Calculated properties

crystal, symmetry, system, theory, remark, result
Y2I3, C2/m, "Zr(Y) (9-fold site), on 1 of 12 sublattice sites", HSE06+D3(BJ), -, calculated widest band gap in the vicinity of the Fermi level 0.985 eV; calculated E_LUMO − E_HOMO 0.985 eV; total magnetization of the cell 1 μ_B; maximum local spin moment 0.846 μ_B
Ba3AgSb2O9, P-3m1, -, v2-sregTM, "doubtful: a missing or small moment may come from starting with too little spin, or none", average DOS within approximately ±0.4 eV of the Fermi level 0.211 states/eV per atom
LaPdGa2Si, Imm2, "(100) surface, 4.2 Å slab", r²SCAN, -, surface energy γ 1.2 J/m²
MgCdZn4O6, Cmmm, -, MACE-MPA-0 (machine-learned potential), -, atomic volume 11 A^3/atom
SrNi2Si, Pmmn, "(100) surface, 7.9 Å slab", r2SCAN+rVV10, -, calculated energy band gap 0.0 eV
Zn5SSe2Te2, I-4m2, "(100) surface, 8.2 Å slab", HSE, -, calculated lowest direct bandgap 2.411 eV
RbScGeBr6, P312, -, GGA-PBEsol, -, incompressibility 13 GPa
Pd6CuAl2, Fmmm, "(001) surface, 6.1 Å slab", r²SCAN, -, average DOS within approximately ±0.2 eV of the Fermi level 0.395 states/eV per atom
Ag2ZnF5, Cmcm, "(110) surface, 8.0 Å film", HISS, -, calculated energy band gap 0.2 eV
Ag2AlF5, Immm, "(010) surface, 14.0 Å film", HSE, -, nearest-neighbor distance averaged over all atoms 1.940 angstrom; film thickness t from the outermost nuclear positions 13.57 angstrom; shortest interatomic distance 1.755 angstrom
Mn3Ga4, R-3m, "(10-11) surface, 10.6 Å slab", HISS, -, magnetization M 1.7 μB per atom
SrSc4Ni5, P4/mmm, "(110) surface, 4.5 Å slab", HSE12, -, calculated energy band gap 0.0 eV